At the HSE06 level, AgMgBeAlTe4 (space group Pc) shows a formation energy of -0.6 eV/atom.

At the rev-vdW-DF2 level, Pb4Sb3 (space group No. 166) shows a formation energy of 0.0 eV/atom.

At the r2SCAN+rVV10 level, Ga4AuAg3Te8 (space group No. 1) shows a formation energy of -0.3 eV/atom.

At the r²SCAN level, Na3HTe (space group No. 221) shows a formation energy of -0.8 eV/atom.

According to r²SCAN, CrUC2 (space group No. 62) has a formation energy of -0.2 eV/atom.

At the r²SCAN level, TaTi4N5 (space group No. 87) shows a formation energy of -1.8 eV/atom.

At the r²SCAN level, Ga5MgN6 (space group No. 157) shows a formation energy of -0.6 eV/atom.

At the HSE06 level, InMg2PN4 (space group No. 31) shows a formation energy of -0.7 eV/atom.

At the r²SCAN level, Sc3Al8Ge (space group Cmmm) (no spin) shows a formation energy of -0.5 eV/atom.

At the r²SCAN level, IrCoSb6 (space group No. 59) shows a formation energy of -0.3 eV/atom.

According to r²SCAN, Ga3ZnMo (space group No. 166) has a formation energy of 0.1 eV/atom.

According to HSE06, TiZn3Ge2N6 (space group No. 33) has a formation energy of -0.5 eV/atom.